At the r2SCAN+rVV10 level, C₁₈H₂₀O₈P₂Pb (C2, #5) shows an E_form of -0.49 eV/atom. According to r2SCAN+rVV10, In₄GeSb₂Te (I4̄2m, #121) has an E_form of -0.20 eV/atom. According to r2SCAN+rVV10, Rb3Mn2Se4 (C2/c) has an E_form of -1.17 eV/atom. According to r²SCAN, AgNpTiO₆ (P3̄1c, #163) has an E_form of -2.40 eV/atom. According to r2SCAN+rVV10, CaLa₃As₄ (Pm3̄m, #221) has an E_form of -1.61 eV/atom. According to r2SCAN+U+rVV10, TlMgMnBr5 (C2/c) has an E_form of -1.29 eV/atom. At the r²SCAN level, MnRuP (Pnma) shows an E_form of -0.68 eV/atom. At the r²SCAN level, SrMg₂PtZn (I4mm, #107) shows an E_form of -0.53 eV/atom. According to r²SCAN, Nb₃AuN (Cmcm, #63) has an E_form of -0.65 eV/atom. According to r²SCAN, Cr2Ni3Pt4 (C2/m) has an E_form of -0.23 eV/atom. At the r²SCAN level, Pd₃AuGa₄ (R3, #146) shows an E_form of -0.53 eV/atom. According to r2SCAN+rVV10, CsCuIF (P3m1) has an E_form of -1.53 eV/atom. According to r²SCAN, BaYZn₂ (P4/mmm, #123) has an E_form of -0.25 eV/atom. According to r²SCAN, Ag₃InF₆ (P2₁/c, #14) has an E_form of -1.83 eV/atom. According to r²SCAN, WCr₂Rh₉ (R3m, #160) has an E_form of -0.18 eV/atom. At the r²SCAN level, YSc3Zn2 (Pmc21) shows an E_form of -0.27 eV/atom.